{"compound": "SiH2CH3 adsorbed on the I-precovered Si-terminated C54-TiSi2(111) surface (5.9 I/nm²)", "system": "1.36 nm² surface supercell", "method": "rev-vdW-DF2", "remark": "the surface itself rearranges; the layer has a lower arrangement that the search missed", "shortest bond from adsorbate Si to surface Si [Å]": 2.31, "shortest bond from adsorbate Si to surface Ti [Å]": 2.93, "shortest bond from adsorbate H to surface Ti [Å]": 2.00, "C-H bond length within the adsorbate [Å]": 1.10, "C-Si bond length within the adsorbate [Å]": 1.87, "longest Si-H bond length within the adsorbate [Å]": 1.57}
{"compound": "SiH2CH3 adsorbate on the Si termination of CoSi2(111) with an existing CH2CHCH2 adlayer (6.3 CH2CHCH2 nm⁻²)", "system": "1.12 nm² surface supercell", "method": "rev-vdW-DF2", "remark": "the surface itself rearranges; the layer rearranges into a higher form than its reference, and a lower one may exist; the search may have missed a lower arrangement of the layer", "shortest bond from adsorbate Si to surface Si [Å]": 2.27, "shortest bond from adsorbate Si to surface Co [Å]": 2.47, "shortest bond from adsorbate H to surface Co [Å]": 1.61, "C-H bond length within the adsorbate [Å]": 1.10, "C-Si bond length within the adsorbate [Å]": 1.89, "longest Si-H bond length within the adsorbate [Å]": 1.68}
{"compound": "SiH3SiH2SiH2 adsorbate on the Si termination of TaSi2(10-12) with an existing CH3O adlayer (7.9 CH3O nm⁻²)", "system": "1.53 nm² surface supercell", "method": "rev-vdW-DF2", "remark": "the surface itself rearranges; the layer rearranges into a lower form than its reference; the layer has a lower arrangement that the search missed; the search may have missed a lower arrangement of the layer; may include a further rebuilding of the surface", "shortest bond from adsorbate Si to surface Si [Å]": 2.40, "longest Si-H bond length within the adsorbate [Å]": 1.51, "longest Si-Si bond length within the adsorbate [Å]": 2.37}
{"compound": "SiH3SiHSiH3 adsorbed on Si-terminated tetragonal MoSi2(112) precovered with 6.5 Br per nm²", "system": "1.24 nm² cell", "method": "rev-vdW-DF2", "remark": "the surface itself rearranges; the layer rearranges into a higher form than its reference, and a lower one may exist; the layer has a lower arrangement that the search missed", "shortest bond from adsorbate Si to surface Si [Å]": 2.37, "longest Si-H bond length within the adsorbate [Å]": 1.51, "Si-Si bond length within the adsorbate [Å]": 2.35}
{"compound": "SiH2Cl adsorbed on Ni/Si-terminated NiSi(111) precovered with 1.9 (EtCp) per nm²", "system": "1.54 nm² cell", "method": "rev-vdW-DF2", "shortest bond from adsorbate Si to surface Si [Å]": 2.35, "Si-H bond length within the adsorbate [Å]": 1.50, "Si-Cl bond length within the adsorbate [Å]": 2.11}